Calculated properties

1. HZO (HfZrO4) in Pc, Y–W defect pair (Y_Hf–W_Hf), polar orthorhombic phase, Hf and Zr in alternate (001) planes, charge -1, spin 1, about C1 symmetry, nucleus: Y with 7 O at 2.16 to 2.35 Å, part of the defect, 3.51 Å from the atom with the most spin: HSE06 (remark: hardly checked against measurements for such a metal; the isotropic part lacks core polarization) smallest-magnitude principal value of the ⁸⁹Y hyperfine tensor -1.70 MHz, ⁸⁹Y principal hyperfine coupling constant (intermediate in magnitude) -1.86 MHz, largest-magnitude principal component of A(⁸⁹Y) -2.31 MHz
2. C-type yttria, H–Hf defect pair (H_i–Hf_Y), charge -1, spin 1/2, on the Y site with 6 O at a mean 2.28 Å, about C1 symmetry, nucleus: Y with 6 O at 2.24 to 2.39 Å, 3.81 Å from the atom with the most spin: HSE06 (remark: hardly checked against measurements for such a metal; the orbital term is left out, and may be large; the isotropic part lacks core polarization) smallest-magnitude principal value of the ⁸⁹Y hyperfine tensor -18.7 MHz, ⁸⁹Y principal hyperfine coupling constant (intermediate in magnitude) -19.8 MHz, largest-magnitude principal component of A(⁸⁹Y) -27.3 MHz
3. alpha-Al2O3 in R-3c, Y on Al's site next to a vacancy of Al, charge 0, spin 1/2, about C1 symmetry, nucleus: Y with 7 O at 2.09 to 2.83 Å, part of the defect, 7.11 Å from the atom with the most spin: HSE06 (remark: a lower, rearranged state exists; the isotropic part lacks core polarization) smallest-magnitude principal value of the ⁸⁹Y hyperfine tensor -0.01 MHz, ⁸⁹Y principal hyperfine coupling constant (intermediate in magnitude) 0.01 MHz, largest-magnitude principal component of A(⁸⁹Y) -0.07 MHz